Compound, Symmetry, System, Theory, Calculated band gap Eg [eV]
orthorhombic PbSnO2 (lead tin oxide), #28, -, PBE0@PBE, 3.0
rhombohedral Cs3LuCl3Br3, #160, under an applied pressure of 1.5 GPa, GGA-PBE, 4.5
Zr2TiO6, P-3m1, -, GGA-PBE, 1.9
trigonal K2RhF6 (potassium rhodium fluoride), #164, -, HSE03, 1.8